Zn4CuCoMn2 [Pmmm] / PBEsol / mean separation ⟨d⟩ between copper and its 12 closest neighbors: 2.591 Å